Simulation summary

DFT (LDA) predicts that ordered Mg$_{0.5}$Hg$_{0.5}$Se (space group P$\bar{4}$m2) (remark: without LO-TO splitting) has a highest zone-center phonon frequency of 289 cm⁻¹.